DFT results

Task: estimate the r2SCAN+rVV10 shifted to the HSE06 gap result for C6H10Ag2I2N2S2 (P-1).
Answer: refractive index at long wavelengths 2.06, electronic permittivity 4.26, refractive index at 589 nm 2.26, birefringence at long wavelengths 0.324, birefringence at 589 nm 0.557 and onset of direct absorption at 1 per μm 2.27 eV

Task: estimate the r²SCAN result for YMoN2 (Pnma).
Answer: permittivity at 633 nm (ε1) 11 and permittivity at 633 nm (ε2) 10

Q: What does r²SCAN give for CsOsF6 (R-3m)?
A: The mean Bader charge (Cs) is 0.97 e, the mean Bader charge (Os) is 2.76 e and the mean Bader charge (F) is -0.62 e.

Task: estimate the r²SCAN result for Ca2In8Al (P4/mmm).
Answer: mean Bader charge (Ca) 1.31 e, mean Bader charge (In) -0.39 e and mean Bader charge (Al) 0.48 e

Q: What does r²SCAN give for RbNbWO6 (Imma)?
A: The mean electron effective mass is 1.00 m_e.

Q: What does r2SCAN+rVV10 give for Cs3Bi2Br6Cl3 (P-3m1)?
A: The energy above hull is 0.0 meV/atom, the cohesive energy is 3.00 eV/atom, the density is 4.64 g/cm³ and the formation energy with spin-orbit coupling is -1.501 eV/atom.

Q: What does r2SCAN+rVV10 give for KYSe2 (R-3m)?
A: The nearest neighbours (Y–Se) is 2.88 Å and the nearest neighbours (K–Se) is 3.27 Å.

Q: What does r²SCAN give for ScAu5 (C2/m)?
A: The mean Bader basin volume (Sc) is 10.1 Å³ and the mean Bader basin volume (Au) is 19.4 Å³.